First-principles data

| Compound | Case | Functional | Remark | Result |
|---|---|---|---|---|
| amorphous mixed oxide of indium, gallium and zinc in the atomic proportions 10:1:1 | Zn atom (bonded to 4 O at 1.89 to 2.06 Å), defect-free quenched configuration #3 | r2SCAN meta-GGA | such values missed their lab check; a learned potential made the glass | ⁶⁷Zn quadrupole coupling constant (C_Q) 21.8 MHz; quadrupolar asymmetry parameter η_Q 0.64 |
| InGaZnO4 with an amorphous structure | Zn atom (bonded to 5 O; to 4 O without the defect; 2.40 Å from the defect) at interstitial H (charge -1; as a hydroxyl; nearest metals Zn at 2.4 Å, Zn at 2.5 Å, In at 2.6 Å, Zn at 3.0 Å and Ga at 3.4 Å) | HSE06 on r2SCAN geometries | such values missed their lab check; a learned potential made the glass; metals trap two of the electrons, and in HSE06 such forms are almost never as stable as charge +1 | ⁶⁷Zn quadrupole coupling constant (C_Q) 23.6 MHz |
| amorphous mixed oxide of indium, gallium and zinc in the atomic proportions 2:1:1 | Zn atom (bonded to 4 O at 1.91 to 2.14 Å), defect-free quenched configuration #4 | r2SCAN with semicore states | such values missed their lab check; a learned potential made the glass | ⁶⁷Zn quadrupole coupling constant (C_Q) -25.3 MHz |
| amorphous oxide of Ga and Zn in the atomic ratio 1:5 | Zn atom (bonded to 4 O; 2.27 Å from the defect) at an O vacancy (charge +2; the missing O was bonded to 4 Zn; nearest metals Zn at 2.1 Å, Zn at 2.3 Å, Zn at 2.3 Å, Zn at 2.4 Å and Zn at 2.9 Å) | HSE06 on r2SCAN geometries | such values missed their lab check; a learned potential made the glass | ⁶⁷Zn quadrupole coupling constant (C_Q) -29.8 MHz |
| amorphous mixed oxide of indium, gallium and zinc in the atomic proportions 5:1:6 | Zn atom (bonded to 4 O; 3.42 Å from the defect) at an O vacancy holding two H (charge 0; as two H on metals; the missing O was bonded to 2 In and 1 Ga; nearest metals Ga at 1.8 Å, In at 2.1 Å, Zn at 3.0 Å, In at 3.2 Å and Zn at 3.4 Å) | r2SCAN meta-GGA | such values missed their lab check; a learned potential made the glass; includes a lasting rearrangement of the glass | ⁶⁷Zn quadrupole coupling constant (C_Q) 23.5 MHz; quadrupolar asymmetry parameter η_Q 0.41 |
| amorphous mixed oxide of indium, gallium and zinc in the atomic proportions 1:3:2 | Zn atom (bonded to 5 O; 3.80 Å from the defect) at interstitial H (charge -1; as H on metal; nearest metals Zn at 1.7 Å, Zn at 2.1 Å, Ga at 2.5 Å, In at 3.2 Å and Zn at 3.4 Å) | LAK on r2SCAN geometries | such values missed their lab check; a learned potential made the glass; usually not the lowest form at this charge | ⁶⁷Zn quadrupole coupling constant (C_Q) -21.6 MHz |
| amorphous mixed oxide of indium, gallium and zinc in the atomic proportions 1:1:2 | Zn atom (bonded to 5 O; 2.50 Å from the defect) at interstitial H (charge -1; as a hydroxyl; nearest metals Zn at 2.4 Å, Zn at 2.5 Å, In at 2.7 Å, Zn at 2.8 Å and Zn at 3.3 Å) | r2SCAN meta-GGA | such values missed their lab check; a learned potential made the glass; metals trap two of the electrons, and in HSE06 such forms are almost never as stable as charge +1; includes a lasting rearrangement of the glass | ⁶⁷Zn quadrupole coupling constant (C_Q) -32.2 MHz; quadrupolar asymmetry parameter η_Q 0.30 |
| amorphous mixed oxide of indium, gallium and zinc in the atomic proportions 1:1:4 | Zn atom (bonded to 4 O at 1.91 to 2.01 Å), defect-free quenched configuration #2 | r2SCAN with semicore states | such values missed their lab check; a learned potential made the glass | ⁶⁷Zn quadrupole coupling constant (C_Q) 17.4 MHz |
| amorphous Ga-Zn oxide (Ga:Zn = 1:1) | Zn atom (bonded to 4 O; to 5 O without the defect; 3.64 Å from the defect) at an O vacancy (charge +2; the missing O was bonded to 1 Ga and 3 Zn; nearest metals Zn at 2.0 Å, Zn at 2.3 Å, Zn at 2.5 Å, Ga at 3.2 Å and Ga at 3.2 Å) | r2SCAN meta-GGA | such values missed their lab check; a learned potential made the glass; includes a lasting rearrangement of the glass | ⁶⁷Zn quadrupole coupling constant (C_Q) 21.2 MHz; quadrupolar asymmetry parameter η_Q 0.34 |
| amorphous mixed oxide of indium, gallium and zinc in the atomic proportions 3:1:2 | Zn atom (bonded to 4 O; 2.47 Å from the defect) at interstitial H (charge +1; as a hydroxyl; nearest metals Zn at 2.3 Å, Zn at 2.5 Å, Zn at 2.5 Å, In at 2.6 Å and In at 2.7 Å) | r2SCAN meta-GGA | such values missed their lab check; a learned potential made the glass | ⁶⁷Zn quadrupole coupling constant (C_Q) 24.7 MHz; quadrupolar asymmetry parameter η_Q 0.72 |
| amorphous mixed oxide of indium, gallium and zinc in the atomic proportions 1:2:1 | Zn atom (bonded to 4 O; 3.18 Å from the defect) at an O vacancy (charge +2; the missing O was bonded to 1 In and 2 Ga; nearest metals In at 1.8 Å, Ga at 2.1 Å, Ga at 2.9 Å, Zn at 3.2 Å and Ga at 3.3 Å) | HSE06 on r2SCAN geometries | such values missed their lab check; a learned potential made the glass | ⁶⁷Zn quadrupole coupling constant (C_Q) -16.0 MHz |
| amorphous In-Ga-Zn oxide (In:Ga:Zn = 2:2:1) | Zn atom (bonded to 4 O at 1.95 to 2.05 Å), defect-free, quenched sample 8 | HSE06 on r2SCAN geometries | such values missed their lab check; a learned potential made the glass | ⁶⁷Zn quadrupole coupling constant (C_Q) -12.5 MHz |
| amorphous oxide of In and Zn in the atomic ratio 1:3 | Zn atom (bonded to 4 O; 3.63 Å from the defect) at an O vacancy holding one H (charge +1; as H on metal; the missing O was bonded to 3 In and 1 Zn; nearest metals Zn at 2.0 Å, In at 2.1 Å, In at 2.2 Å, In at 2.7 Å and Zn at 2.8 Å) | r2SCAN meta-GGA | such values missed their lab check; a learned potential made the glass | ⁶⁷Zn quadrupole coupling constant (C_Q) 15.6 MHz; quadrupolar asymmetry parameter η_Q 0.46 |
| amorphous oxide of In and Zn in the atomic ratio 2:1 | Zn atom (bonded to 4 O; 3.45 Å from the defect) at an O vacancy (charge +2; the missing O was bonded to 3 In; nearest metals In at 2.2 Å, In at 2.4 Å, In at 2.6 Å, In at 3.2 Å and Zn at 3.3 Å) | r2SCAN meta-GGA | such values missed their lab check; a learned potential made the glass | ⁶⁷Zn quadrupole coupling constant (C_Q) 26.7 MHz; quadrupolar asymmetry parameter η_Q 0.63 |
| amorphous In-Ga-Zn oxide (In:Ga:Zn = 1:3:6) | Zn atom (bonded to 4 O at 1.94 to 2.06 Å), defect-free, quenched sample 2 | r2SCAN meta-GGA | such values missed their lab check; a learned potential made the glass | ⁶⁷Zn quadrupole coupling constant (C_Q) 30.3 MHz; quadrupolar asymmetry parameter η_Q 0.29 |
| amorphous mixed oxide of indium, gallium and zinc in the atomic proportions 2:1:2 | Zn atom (bonded to 5 O; 3.92 Å from the defect) at an O vacancy holding two H (charge +2; as one H on metal and a hydroxyl; the missing O was bonded to 2 In and 2 Zn; nearest metals In at 2.2 Å, In at 2.6 Å, Zn at 2.7 Å, Zn at 3.0 Å and In at 3.8 Å) | LAK on r2SCAN geometries | such values missed their lab check; a learned potential made the glass; the structure isn't a minimum in HSE06 | ⁶⁷Zn quadrupole coupling constant (C_Q) 25.2 MHz |
| amorphous mixed oxide of indium, gallium and zinc in the atomic proportions 5:1:3 | Zn atom (with a share of the trapped electrons; neighbours O at 1.95, 2.10 and 2.28 Å; nearest metal In at 2.68 Å; 2.45 Å from the defect) at interstitial H (charge -1; as a hydroxyl; nearest metals Zn at 2.4 Å, Zn at 2.4 Å, In at 2.7 Å, In at 2.7 Å and Ga at 2.7 Å) | r2SCAN meta-GGA | such values missed their lab check; a learned potential made the glass; it may ionize in a larger cell; metals trap two of the electrons, and in HSE06 such forms are almost never as stable as charge +1 | ⁶⁷Zn quadrupole coupling constant (C_Q) -22.5 MHz; quadrupolar asymmetry parameter η_Q 0.50 |